Calculated properties

rev-vdW-DF2//r2SCAN+rVV10 predicts that the etch step *NbF2 + *F → NbF3(g) (the Nb is an adatom, and takes F from the terrace) on F-covered Nb(110) (0.8 F atoms per nm² on the terrace) (1.23 nm^2 surface supercell) (remark: not checked against measurements; the open-shell product is less sure) has an overall barrier (largest rise from any state to a later one, desorption included) of 4.22 eV.